S5 Se1 Ta1 V2 [P3m1, trigonal] by BEEF-vdW (remark: doubtful: it relaxed to a cell whose proportions differ from the given one's by over 8%) → calculated band gap Eg 0.00 eV
C4 Nb2 Ti1 W1 [Pmm2, orthorhombic] by PBEsol → calculated band gap Eg 0.00 eV
Ga1 Na3 O8 P2 [C2/m, monoclinic], with the lattice vectors of Na3InP2O8 by PBEsol → calculated band gap Eg 3.47 eV
Al2 Ga1 V3 Zn6 [C2/m, monoclinic], under 8 GPa pressure by HISS → calculated band gap Eg 0.00 eV
ordered ZnS0.5Te0.5 [R3m, rhombohedral], +5.4% shear, axes [0001] and [1-100] by r2SCAN → calculated band gap Eg 0.77 eV; vs lab value: unstrained ZnS0.5Te0.5 (alloy): band gap 2.36 eV
C1 Rb1 [Immm, orthorhombic] by PBE0 → calculated band gap Eg 5.13 eV
Al1 In4 N3 Sb2 [Imm2, orthorhombic] by HSE06 → calculated band gap Eg 0.00 eV
Ag2 Sn1 Te4 Zn1 [I-42m, tetragonal] by r2SCAN50 → calculated band gap Eg 2.46 eV